Crystal  Space group  Functional  Result
HgSbAs  R3m  r2SCAN+rVV10  imaginary part of the interband dielectric function at 0.5 eV 0.00; imaginary part of the interband dielectric function at 0.75 eV 0.10; imaginary part of the interband dielectric function at 1 eV 5.4; imaginary part of the interband dielectric function at 1.25 eV 6.4; imaginary part of the interband dielectric function at 1.5 eV 7.3; imaginary part of the interband dielectric function at 2 eV 13
lead metagermanate (PbGeO$_3$)  R$\bar{3}$  DFT (r2SCAN)  minimum Ge–O interatomic distance 1.74 Å; minimum Pb–O interatomic distance 2.27 Å
CeLi$_4$S$_8$Y$_3$  R$\bar{3}$m  DFT (r2SCAN)  electron effective mass m* 0.59 mₑ
Fe$_3$Ge$_4$  C2/m  DFT (r2SCAN)  elastic tensor component C$_{44}$ 84.7 GPa; elastic tensor component C$_{55}$ 80.9 GPa; elastic tensor component C$_{66}$ 66.4 GPa; elastic tensor component C$_{15}$ -25.4 GPa; elastic tensor component C$_{25}$ 12.7 GPa; elastic tensor component C$_{35}$ -17.2 GPa